Simulation summary

Compound  Space group  Case  Functional  Remark  Result
triclinic Ru₂Y₁₃  No. 2  inner-shell 3d electrons of Y atoms, reference: yttrium, in space group 194  DFT-r2SCAN  -  EB referred to the Fermi level 155.99 eV; core-level shift 0.19 eV; initial-state CLS 0.17 eV; final-state relaxation component of ΔBE 0.03 eV
orthorhombic YVO₈Se₂  No. 39  -  DFT-r2SCAN  -  energy of the nonpolar reference structure relative to the polar phase 393 meV per atom
tetragonal UNa₄O₅  No. 87  -  DFT-r2SCAN  -  calculated energy band gap 2.40 eV
CuGaTeS  Cc  electrons  r²SCAN + spin-orbit coupling  -  (PF/τ)_max (300 K, abs(S) ≥ 100 μV/K) 1.4 ×10¹⁰ W/(m K² s); (PF/τ)_max (600 K, abs(S) ≥ 100 μV/K) 21 ×10¹⁰ W/(m K² s)
monoclinic CaCrO₅P  No. 15  T = 600 K  r²SCAN+U  -  grain-interior phonon thermal conductivity parallel to a at 100 nm grain size 1.9 W/(m K); lattice thermal conductivity along the b axis within a single 100 nm grain 2.2 W/(m K); phonon thermal conductivity in the c direction inside one 100 nm grain 2.1 W/(m K)
La2ZnMnO6  P21/c  at 300 K  r²SCAN+U  -  lattice contribution to the thermal conductivity parallel to a 3.9 W/(m K); lattice thermal conductivity along the b axis 3.1 W/(m K); LTC along the c-axis 3.7 W/(m K)
inverse spinel Al₂NiO₄  No. 91  -  r²SCAN+U and HSE06  -  elastic constant C11 409 GPa; elastic constant C12 115 GPa; elastic constant C13 167 GPa; elastic constant C33 338 GPa; elastic constant C44 145 GPa; elastic constant C66 93.6 GPa
cubic Ru₂In₂O₇  No. 227  -  PBEsol+U  -  vibrational frequency with the highest IR intensity 615 1/cm; integrated molar absorption coefficient of the strongest IR band 5416 km/mol; total integrated IR intensity 10964 km/mol; ωLO,max 707 1/cm
tetragonal Mn₂NdBaO₅  No. 123  -  r²SCAN+U  has imaginary modes  maximum imaginary frequency in the phonon spectrum (given as negative) -118 1/cm
monoclinic CoRb₂I₄  No. 11  -  DFT-HSE06  -  high-frequency dielectric constant 3.24; n 1.80; birefringence δ 0.026; below-gap reflectance 0.082; clamped-ion polarisability 30.1 Å³ per formula unit
tetragonal Ir₂DySi₂  No. 139  -  DFT-r2SCAN  -  room-temperature resistivity 18.0 uOhm cm
Na2ZnSiO4  Pc  -  DFT-r2SCAN  signs depend on the cell's orientation  bare electronic contribution to r11 -0.11 pm/V; bare electronic contribution to r31 0.00 pm/V; bare electronic contribution to r13 0.14 pm/V; bare electronic contribution to r42 -0.15 pm/V; bare electronic contribution to r51 0.14 pm/V; bare electronic contribution to r23 -0.15 pm/V